{"compound": "Ba₂Zn(BO₃)F₃", "space_group": "R3m", "method": "DFT-r2SCAN", "bulk modulus [GPa]": 68}
{"compound": "Sc₃TiTa₄C₈", "space_group": "R3̄m", "method": "DFT-r2SCAN", "bulk modulus [GPa]": 258}
{"compound": "SrLa2Se4", "space_group": "I-42d", "method": "DFT-r2SCAN", "bulk modulus [GPa]": 58}
{"compound": "FeAl7(BAs4O16)(AsO4)5", "space_group": "C2", "method": "r2SCAN+U", "bulk modulus [GPa]": 38}
{"compound": "Sm₂RhCu", "space_group": "P2₁/m", "method": "DFT-r2SCAN", "bulk modulus [GPa]": 78}
{"compound": "RaWS₄", "space_group": "I4₁/acd", "method": "DFT-r2SCAN", "bulk modulus [GPa]": 18}
{"compound": "Hf₅NbC₆", "space_group": "C2/m", "method": "DFT-r2SCAN", "bulk modulus [GPa]": 258}
{"compound": "ferripyrophyllite (FeSi₂O₅(OH))", "space_group": "P1̄", "method": "r2SCAN+U+rVV10", "bulk modulus [GPa]": 56}
{"compound": "Ti₃VRe₂O", "space_group": "Fd3̄m", "method": "DFT-r2SCAN", "bulk modulus [GPa]": 229}
{"compound": "Sr₄GeS₂", "space_group": "I4₁/amd", "method": "DFT-r2SCAN", "bulk modulus [GPa]": 38}
{"compound": "Y5Si4", "space_group": "Pnma", "method": "DFT-r2SCAN", "bulk modulus [GPa]": 78}
{"compound": "Fe₅B₂As", "space_group": "I4/mcm", "method": "DFT-r2SCAN", "bulk modulus [GPa]": 177}
{"compound": "ScNbO₄", "space_group": "C2/m", "method": "DFT-r2SCAN", "bulk modulus [GPa]": 166}
{"compound": "Sc₂O₂Te", "space_group": "P2₁/m", "method": "DFT-r2SCAN", "bulk modulus [GPa]": 101}
{"compound": "Ta₂Pt₂C", "space_group": "P3̄m1", "method": "DFT-r2SCAN", "bulk modulus [GPa]": 241}
{"compound": "DyAu₂Al₂", "space_group": "P4/nmm", "method": "DFT-r2SCAN", "bulk modulus [GPa]": 115}